* missing O atom near the interface of amorphous SiO$_2$ with amorphous InGaZnO$_4$, 1.6 Å into the amorphous SiO2 from interface 1, total charge +2, reaction: H in the O vacancy + H on a nearby anion → the vacancy + H2: HSE06 (remark: one path at one site in one model; an end point may not be fully relaxed; may include a change elsewhere in the stack; the path dips below its start; not checked against measurements) total-energy change from initial to final state 0.86 eV